First-principles data

CaOF (C2/m, monoclinic), +3.6% (001) biaxial strain, out-of-plane dimension fixed by r2SCAN (remark: doubtful: two programs disagree under PBEsol) => E_strain 20.76 meV/atom
TiIrCo4 (F-43m), +2.4% uniaxial strain along [001] by PET-OMat-S (machine-learned potential) => E_strain 4.556 meV/atom, stress along the uniaxial loading direction (positive for tension) 4.919 GPa
C₆H₁₈AlCl₃N₂ (Pnma, orthorhombic), +1% [100] uniaxial strain by r²SCAN+D3(BJ) => E_strain 0.023 meV/atom, stress along the uniaxial loading direction (positive for tension) 0.052 GPa
In₅GaAs₂Sb₄ (Pm, monoclinic), -0.5% [010] uniaxial strain by r2SCAN => E_strain 0.130 meV/atom, stress along the uniaxial loading direction (positive for tension) -0.356 GPa
LaIrAs (I4₁md, tetragonal), uniaxial [100] strain of -4.5%, laterally clamped by PBEsol => E_strain 22.60 meV/atom, stress along the uniaxial loading direction (positive for tension) -7.718 GPa
LaAuZn₂Si (Imm2, orthorhombic), +1.2% [100] uniaxial strain by PET-MAD-S 1.6 (machine-learned potential) => E_strain 0.751 meV/atom, stress along the uniaxial loading direction (positive for tension) 1.055 GPa
CdB₂O₄ (I4/m, tetragonal), -2.4% [001] uniaxial strain by MACE-MPA-0 (machine-learned potential) => E_strain 5.657 meV/atom, stress along the uniaxial loading direction (positive for tension) -6.888 GPa
TiZr₃S₄Se₄ (P3m1, trigonal), -1% [11̄00] uniaxial strain by r²SCAN+D3(BJ) => E_strain 0.972 meV/atom, stress along the uniaxial loading direction (positive for tension) -1.259 GPa